RhNi3 (space group P63/mmc) / r2SCAN / a-axis length: 5.082 Å / lattice parameter c: 4.118 Å / crystal density: 10.06 g cm⁻³ / average distance from each atom to its closest neighbor: 2.503 Å / minimum nearest-neighbour distance: 2.490 Å
magnesium zinc selenide MgZnSe₂ (space group Cmmm, orthorhombic) / HSE06 / a-axis length: 9.889 Å / b lattice parameter: 10.12 Å / lattice parameter c: 4.143 Å / crystal density: 3.968 g cm⁻³ / average distance from each atom to its closest neighbor: 2.492 Å / average distance from Mg to its 4 nearest neighbors: 2.567 Å
Mg3IrZn8 (space group Cm) / r2SCAN / a-axis length: 8.695 Å / b lattice parameter: 5.020 Å / lattice parameter c: 8.710 Å
Ag₂Te₂Se (space group P1̄, triclinic), Pb replacing Ag (next to 3 Ag and 5 Te), site fraction 1/12 / PBEsol / a-axis length: 4.735 Å / b lattice parameter: 7.695 Å / lattice parameter c: 7.649 Å / average distance from the impurity site to the 8 nearest atoms: 3.258 Å / relative change in volume per atom: 6.000 %
ruthenium tin selenide RuSnSe (space group P2₁/c, monoclinic) / r2SCAN / a-axis length: 6.468 Å / b lattice parameter: 6.331 Å / lattice parameter c: 6.469 Å / crystal density: 8.134 g cm⁻³ / average distance from each atom to its closest neighbor: 2.500 Å / conventional unit-cell parameter β: 112.9 degrees
Ga3AlSe4 (space group P3m1) / HSE06+D3 / a-axis length: 3.755 Å / lattice parameter c: 32.95 Å
WO₃ (tungsten trioxide) (space group P4/nmm, tetragonal), Li replacing W, 12.5% Li substitution / r2SCAN / a-axis length: 5.452 Å / lattice parameter c: 3.736 Å / average distance from the impurity site to the 6 nearest atoms: 2.191 Å / relative change in volume per atom: -0.916 %
NbRh3 (space group Pm-3m), Ta substituting for Rh, 8.33% Ta / PBEsol / a-axis length: 3.875 Å / average distance from the impurity site to the 12 nearest atoms: 2.767 Å / relative change in volume per atom: 2.344 %